Simulation summary

antifluorite K₂Se, at 3 GPa; PBEsol; cell length a 7.284 Å; ρ 2.701 g/cm³; average nearest-neighbor distance 3.154 Å; distance from potassium to the closest atom in its first coordination shell 3.154 Å; distance from K to its farthest first-shell neighbor 3.154 Å; volumetric change -12.03 %; vs lab value: K2Se (antifluorite, Fm-3m) at ambient pressure: a = 7.692 Å; K2Se (cubic, Fm-3m) at ambient pressure: density 2.29 g/cm³ (298 K)
Ba₂ClCuO₂ [R3̄m], +1.5% [0001] uniaxial strain, lateral dimensions fixed; PBEsol; average nearest-neighbor distance 2.299 Å; distance from chlorine to the closest atom in its first coordination shell 3.317 Å; distance from Cl to its farthest first-shell neighbor 3.317 Å